Simulation summary

| compound | space group | system | method | anisotropic Eliashberg Tc with the r2SCAN functional (incl. SOC correction, if any) [K] |
|---|---|---|---|---|
| Zr₂Ge | I4/mcm | - | anisotropic Eliashberg theory in r2SCAN | 0.0 |
| TiNb3C4 | Cmmm | - | anisotropic Eliashberg theory in r2SCAN | 11.3 |
| Sr₂CuGa | Amm2 | spin-orbit: if heavy | anisotropic Eliashberg theory in r2SCAN | 0.5 |
| TmAl2Ge2 | P-3m1 | - | anisotropic Eliashberg theory in r2SCAN | 0.0 |
| Ti₃Ni₂Zn₃ | R-3m | spin-orbit: if heavy | anisotropic Eliashberg theory in r2SCAN | 0.0 |
| Nb₄NiGa | P4/mcc | - | anisotropic Eliashberg theory in r2SCAN | 4.0 |
| Ba₂CuZn | P6₃/mmc | - | anisotropic Eliashberg theory in r2SCAN | 0.6 |
| TiCuAl₂ | P4/mmm | - | anisotropic Eliashberg theory in r2SCAN | 0.0 |